crystal & space group & case & method & remark & result \\
\hline
hydroxylated α-cristobalite SiO$_2$(101) with 4.9 single silanols per nm² & - & reaction O-H* + TaCl5 → O-TaCl4* + HCl (first ligand exchange), periodic surface cell, 1.63 nm² & transition-state theory on HSE06-D3(BJ)//r2SCAN+rVV10 & r2SCAN+rVV10 missed its lab check on barriers; the products lie above the transition state & log10 of the rate constant in s⁻¹ from the adsorbed state at 100 °C 6.4; log10 of the rate constant in s⁻¹ from the adsorbed state at 200 °C 7.7; log10 of the rate constant in s⁻¹ from the adsorbed state at 300 °C 8.5; log10 of the rate constant in s⁻¹ from the adsorbed state at 400 °C 9.1 \\
SiC & P63mc & interstitial Cu at the single Shockley stacking fault (3,1) on (0001), 4H polytype, Zhdanov numbers counted towards the Si face, charge +1 & r2SCAN (VASP) & not checked against measurements; uncertain by about 0.005 eV from the potential step across the fault & ΔE$_{seg}$ (most stable site in or adjacent to the polar fault vs. the side where the guest is lower in energy, < 0 if bound) 0.014 eV \\
Si(001)-2×1 with all other surface sites capped by H & - & band of the bend of SiH bonded to Ge and two Si (2 modes per cell) at the reacting site after the step GeH4(g) → GeH3* + H* (at the two atoms of one dimer (bare Si and bare Ge)), supercell cross-section 2.4 nm² & rev-vdW-DF2 & the product may have lower forms & harmonic vibrational frequency (intensity-weighted average) 593 1/cm \\
amorphous In-Ga-Zn-O (In:Ga:Zn = 5:1:6) & - & O atom (bonded to 1 In, 1 Ga and 2 Zn; 2.74 Å from the defect) at an O vacancy (charge 0; the missing O was bonded to 2 In and 2 Zn; nearest metals Zn at 1.7 Å, In at 1.8 Å, In at 2.0 Å, Zn at 2.4 Å and Zn at 3.1 Å) & r²SCAN & such values missed their lab check; a learned potential made the glass & oxygen-17 quadrupolar coupling C_Q 2.68 MHz; quadrupolar asymmetry parameter η$_Q$ 0.62 \\
OH(a) → H(a) + O(a) dissociation step on the Ru(0001) facet & - & - & r2SCAN+rVV10//rev-vdW-DF2 & the same calculation in rev-vdW-DF2 missed its lab check & activation energy from the adsorbed reactant 0.96 eV \\
the gas-phase ion-pair formation e⁻ + Mo(C2H4)(CO)5 → Mo(C2H4)(CO)4⁻ + CO⁺ + e⁻ & - & - & ωB97M-V//ωB97X-D3(BJ) & not checked against measurements & E$_{th}$ (thermochemical, 0 K) 14.16 eV \\
zinc-blende BP & F-43m & Si on B's site, charge +1, no free-carrier scattering, 1e20 defects/cm³ & r2SCAN + T-matrix and Boltzmann transport & this method missed its lab check on dopants that give free carriers & mean phonon-defect scattering rate τ⁻¹ at 1.5 THz from the mass perturbation V$_M$ alone 0.011 ns⁻¹; mean phonon-defect scattering rate τ⁻¹ at 2 THz from the mass perturbation V$_M$ alone 0.036 ns⁻¹; mean phonon-defect scattering rate τ⁻¹ at 3 THz from the mass perturbation V$_M$ alone 0.21 ns⁻¹; mean phonon-defect scattering rate τ⁻¹ at 4 THz from the mass perturbation V$_M$ alone 0.79 ns⁻¹; mean phonon-defect scattering rate τ⁻¹ at 6 THz from the mass perturbation V$_M$ alone 8.6 ns⁻¹; mean phonon-defect scattering rate τ⁻¹ at 8 THz from the mass perturbation V$_M$ alone 28 ns⁻¹ \\
Ga-site Al with added H close to the a-HfO$_2$/a-InGaZnO$_4$ interface & - & 1.0 Å into the a-InGaZnO$_4$ from interface 1 & r²SCAN & one site in one model; not checked against measurements & passivation reaction energy referenced to H$_2$ molecules, with the Fermi level at mid-gap of amorphous InGaZnO$_4$ (negative = exothermic) -2.27 eV \\